* SrLaCu2O5 (P4/mmm, no. 123): HSE06 computed minimum vertical gap between the valence and conduction bands 1.70 eV
* LaMn4B4 (P2/c, no. 13): r2SCAN shortest B–B bond length 1.73 angstrom, shortest Mn–B bond length 2.08 angstrom, shortest La–B bond length 2.81 angstrom